Simulation summary

Formula; Symmetry; System; Method; Remark; Shortest distance between two atoms [Å]
SnGeTe2; Cm; -; r2SCAN; -; 2.820
Sc2InN3; C2/m; -; PBEsol; -; 2.199
Pb4SSe2Te; C2/m; -; PBEsol; -; 2.984
arsenopyrite-type RuSbS; -; -; PBEsol; -; 2.309
NiCu6; C2/m; -; PBE; -; 2.524
RuNiGeSi; P21; -; PBE; -; 2.412
Ga2Te3; Cc; -; PBE; -; 2.593
CdHgZnS3; Cm; -; PBE; -; 2.353
CoAl7; C2/m; -; PBEsol; -; 2.553
HfSnO4; P21/m; -; PBE; -; 2.026
Ta2W2Mo; Cm; -; r2SCAN; -; 2.745
Pb5Se3Te2; C2/m; -; PBE; -; 3.098
MnFe2CoNi2; P2/m; -; PBE; -; 2.449
GeHfO4; P21/m; -; PBEsol; -; 1.736
Ag2AlGaAs2I2; C2; -; PBEsol; -; 2.363
IrCo4; C2/m; -; PBE; -; 2.460
beta-AuSe; -; -; PBEsol; -; 2.446
Cs2HfS3; P21/m; -; PBEsol; -; 2.394
CdO; F-43m; (110) surface, 9.0 Å film; PBEsol; doubtful; 2.066
MgPt2Al; P21; -; r2SCAN; -; 2.555
FeNiB2; P21/m; -; PBEsol; -; 1.795
NaCl; -; (001) surface plane, 14.0 Å thick; r2SCAN; doubtful; 2.743
HfTi2; C2/m; -; PBE; -; 2.865
HfTiSi2; P21/m; -; LDA; -; 2.393